DFT results

Q: What does DFT (PBEsol) give for rhombohedral strontium tin zirconium oxide (SrSnZr2O6) (R3) (pressure: 8 GPa) (remark: doubtful)?
A: The hole effective mass m_h* harmonically averaged over directions is 3.936 m₀.